Calculated properties

GFN1-xTB (tight binding) predicts that monoclinic InAlGaP$_3$ (space group Cc, no. 9) has a bulk modulus B of 72 GPa.